- Ga3N2As (P3m1), -1% equibiaxial strain in (10-10): HSE06 calculated E_gap 0.00 eV
- InAl2NAs2 (P3m1), +3% biaxial strain parallel to (0001), zero out-of-plane strain: LDA calculated E_gap 0.00 eV
- scheelite-type BaWO4: r2SCAN+rVV10 calculated E_gap 5.22 eV
- MgAgCu2 (P4/mmm): HSE06 calculated E_gap 0.00 eV
- HfSn3S3Se5 (P3m1): LDA (VWN) calculated E_gap 0.38 eV
- InVSe2 (P-6m2), under +0.75% shear between [0001] and [1-100]: SCAN calculated E_gap 0.00 eV
- Ti3Rh (Fm-3m): HSEsol (remark: not the ground state) calculated E_gap 0.00 eV
- Co4NiPtGa6 (I4/mmm), under 5 GPa pressure: PBEsol calculated E_gap 0.00 eV
- thortveitite-type Cd2V2O7: GW (G0W0@PBEsol) calculated E_gap 4.34 eV
- Zn4SnGeO8 (C2/m): r2SCAN calculated E_gap 1.08 eV
- MgZnCuInS4 (I-4), under +4.5% shear between [001] and [110]: TASK calculated E_gap 1.99 eV
- YNi4Ge (Cmmm): OFR2 calculated E_gap 0.00 eV